Computed values

formula  case  functional  remark  reaction energy of the ligand uptake step [eV]
(100) face of ZnCl2 in the δ phase  reaction Zn* + Cl* + HI(g) → ZnI* + HCl(g) at a top Zn atom (originally bonded to 4 Cl), in-plane supercell area: 1.82 nm2  HSE06-D3(BJ)//r²SCAN+rVV10  not checked against measurements  -0.36
amorphous ZrF4  reaction Zr(hfac)3* + F* + Hhfac(g) → Zr(hfac)4* + HF(g) at a top Zr atom (originally bonded to 6 F), 1.39 nm² cell  HSE06-D3(BJ)//r²SCAN+rVV10  not checked against measurements; a state may be metastable; crowded by its periodic images; one site of one small amorphous model  0.90
YF3(010) with one added YF3 unit  reaction Y* + F* + HCl(g) → YCl* + HF(g) at the added Y atom (originally bonded to 6 F), in-plane supercell area: 1.66 nm2  HSE06-D3(BJ)//r²SCAN+rVV10  not checked against measurements  -0.03
F-terminated bixbyite Y2O3(111) (3.1 F nm⁻²)  reaction YH2* + F* + H2(g) → YH3* + HF(g) at a top Y atom (originally bonded to 3 O and 3 F), in-plane supercell area: 1.94 nm2  ωB97M-V//r²SCAN+rVV10  not checked against measurements  2.38
rutile-structured SnO2(110) after surface fluorination to 9.3 F/nm²  reaction Sn(OiPr)2* + F* + iPrOH(g) → Sn(OiPr)3* + HF(g) at a top Sn atom (originally bonded to 5 O and 1 F), in-plane supercell area: 1.29 nm2  r²SCAN+rVV10  not checked against measurements; a state may be metastable; sensitive to the slab's thickness  0.59
MgF2(110)  reaction Mg(OCH3)* + F* + Si(CH3)3(OCH3)(g) → Mg(OCH3)2* + SiF(CH3)3(g) at a top Mg atom (originally bonded to 5 F), 1.58 nm² cell  RPBE//r²SCAN+rVV10  not checked against measurements; a state may be metastable  0.43
α-AlF3(01-12) plus one AlF3 unit  reaction Al* + F* + iPrOH(g) → Al(OiPr)* + HF(g) at the added Al atom (originally bonded to 5 F), in-plane supercell area: 1.92 nm2  HSE06-D3(BJ)//r²SCAN+rVV10  not checked against measurements  -0.17
HfF4(100) slab  reaction Hf* + DME(g) → Hf(DME)* (DME = 1,2-dimethoxyethane) at a top Hf atom (originally bonded to 6 F), in-plane supercell area: 1.52 nm2  r²SCAN+rVV10  not checked against measurements  -2.08